At the GGA-PBE level, InNO4 (space group P3221) (uniaxially strained by -1% along [11-20]) shows a strain energy of 0.500 meV/atom and a longitudinal stress in uniaxial tension (+) or compression (−) of -1.204 GPa.